DFT results

At the r2SCAN+rVV10 level, silicon dangling bond with two Si neighbors and one O neighbor, near the interface between Si(001) and HfSiO4 (0.6 Å into the Si from interface 2, the lower (001) face of Si against HfSiO4, total charge 0, reaction: Si-F + H2O → Si-OH + HF) (remark: one path at one site in one model; not checked against measurements) shows a forward reaction barrier of 1.95 eV, a reverse activation energy of 1.02 eV and a reaction energy of 0.93 eV.
According to r2SCAN meta-GGA, a C₃-back-bonded Si dangling bond near the polar-face interfaces of nitrided SiO2 with 4H-SiC (0.7 Å into the 4H-SiC from interface 1, the Si face, (0001), of 4H-SiC against nitrided SiO2, total charge 0, reaction: Si-H → H in one of that atom's back bonds) (remark: one path at one site in one model; the same calculation in HSE06 missed its lab check) has a forward reaction barrier of 3.34 eV, a reverse activation energy of 0.11 eV and a reaction energy of 3.23 eV.
At the HISS level, O vacancy near the amorphous HfO2/amorphous SiO2 interface (1.4 Å into the amorphous SiO2 from interface 2, total charge +1, reaction: H in the O vacancy → the vacancy + H on a nearby anion) (remark: one path at one site in one model; an end point may not be fully relaxed; may include a change elsewhere in the stack; more than one step, with one saddle converged; the reactants have a lower arrangement; not checked against measurements) shows a forward reaction barrier of 3.46 eV.
According to RPBE, the •Si≡O3 defect near the SiO2/Si(001) interface (3.1 Å into the amorphous SiO2 from interface 1, total charge 0, reaction: Si• + HF → Si-F + H) (remark: one path at one site in one model; not checked against measurements) has a forward reaction barrier of 0.80 eV.
According to HISS, near-interface O vacancy in HfO2/Si(001) (2.7 Å into the amorphous HfO2 from interface 1, the upper (001) face of Si against HfO2, total charge +1, reaction: H in the O vacancy → the vacancy + H on a nearby anion) (remark: one path at one site in one model; not checked against measurements) has a forward reaction barrier of 2.86 eV, a reverse activation energy of 1.05 eV and a reaction energy of 1.81 eV.
At the HISS level, an interface-adjacent O vacancy in the Al2O3/In0.5Ga0.5As(001) heterostructure with a cation-terminated In0.5Ga0.5As surface (1.0 Å into the amorphous Al2O3 from interface 1, the upper cation-terminated (001) face of In0.5Ga0.5As against Al2O3, total charge +2, reaction: H in the O vacancy + H on a nearby anion → the vacancy + H2) (remark: one path at one site in one model; not checked against measurements) shows a forward reaction barrier of 0.90 eV, a reverse activation energy of 0.39 eV and a reaction energy of 0.50 eV.
At the r2SCAN+rVV10 level, an O vacancy near the HfO2/SiO2/Si0.75Ge0.25(001) interface (Si0.75Ge0.25 strained to Si) (1.2 Å into the amorphous SiO2 from interface 1, the upper (001) face of Si0.75Ge0.25 against SiO2, total charge 0, reaction: Si-Si + HF → Si-F + H-Si) (remark: one path at one site in one model; may include a change elsewhere in the stack; not checked against measurements) shows a forward reaction barrier of 0.93 eV, a reverse activation energy of 3.21 eV and a reaction energy of -2.28 eV.
According to r2SCAN meta-GGA, the (Ge)(O)(Si)Si dangling-bond center, with the DB on the central Si, near the SiO2/Si0.5Ge0.5(001) interface (Si0.5Ge0.5 coherently strained to Si) (0.7 Å into the Si0.5Ge0.5 from interface 2, total charge 0, reaction: Si-H → H in one of that atom's back bonds) (remark: one path at one site in one model; the same calculation in HSE06 missed its lab check) has a forward reaction barrier of 1.83 eV, a reverse activation energy of 0.04 eV and a reaction energy of 1.79 eV.
According to r2SCAN meta-GGA, the Si dangling bond with one Ge and two O back-bonds close to the interface between a SiO2 overlayer and Ge(001) (1.1 Å into the amorphous SiO2 from interface 2, total charge 0, reaction: Si• + H2 → Si-H + H) (remark: one path at one site in one model; the bonds that change differ from those named; the released atom ends up bonded, not free; an end point may not be fully relaxed; the path dips below its start; the same calculation in HSE06 missed its lab check) has a forward reaction barrier of 1.62 eV and a reaction energy of 0.22 eV.
At the HISS level, a Ge dangling bond back-bonded to three Ge atoms near the HfO2/Ge(001) interface (0.6 Å into the Ge from interface 1, the upper (001) face of Ge against HfO2, total charge 0, reaction: Ge• + H2O → Ge-OH + H) (remark: one path at one site in one model; the released atom ends up bonded, not free; may include a change elsewhere in the stack; not checked against measurements) shows a forward reaction barrier of 0.92 eV.
At the HISS level, V_O near the Al2O3/InP(001) interface (In-terminated InP) (0.1 Å into the amorphous Al2O3 from interface 1, the upper cation-terminated (001) face of InP against Al2O3, total charge 0, reaction: the O vacancy + H2 → 2 H on its cations) (remark: one path at one site in one model; not checked against measurements) shows a forward reaction barrier of 1.03 eV.
According to RPBE, a Si dangling bond (backed by two Si and one Ge, a centre of the Pb family) near the interface of SiO2 on Si0.75Ge0.25(001) strained to Si (0.9 Å into the Si0.75Ge0.25 from interface 1, total charge 0, reaction: Si-H + H2S → Si-SH + H2) (remark: one path at one site in one model; the reactants have a lower arrangement; not checked against measurements) has a forward reaction barrier of 1.05 eV.
According to r2SCAN meta-GGA, a Si dangling bond (backed by two Si and one O) near the interface of Al2O3 on Si(001) (0.6 Å into the Si from interface 2, the lower (001) face of Si against Al2O3, total charge 0, reaction: Si-H → H in one of that atom's back bonds) (remark: one path at one site in one model; the same calculation in HSE06 missed its lab check) has a forward reaction barrier of 2.01 eV, a reverse activation energy of 0.04 eV and a reaction energy of 1.96 eV.
At the RPBE level, three-coordinated Si bonded to one Ge, one O and one Si near the interface of HfO2/SiO2 on Si0.5Ge0.5(001) biaxially strained to Si (0.4 Å into the Si0.5Ge0.5 from interface 4, the lower (001) face of Si0.5Ge0.5 against SiO2, total charge 0, reaction: Si• + H2O → Si-OH + H) (remark: one path at one site in one model; the released atom ends up bonded, not free; more than one step, with one saddle converged; not checked against measurements) shows a forward reaction barrier of 1.22 eV and a reverse activation energy of 1.33 eV.
According to HSE06 hybrid DFT, an O vacancy near the SiO2/polar-Al0.25Ga0.75N interfaces (3.0 Å into the amorphous SiO2 from interface 1, the metal face, (0001), of Al0.25Ga0.75N against SiO2, total charge 0, reaction: Si-Si + H2O → Si-OH + H-Si) (remark: one path at one site in one model; the molecule starts bonded to another atom; may include a change elsewhere in the stack; more than one step, with one saddle converged; not checked against measurements) has a forward reaction barrier of 3.48 eV.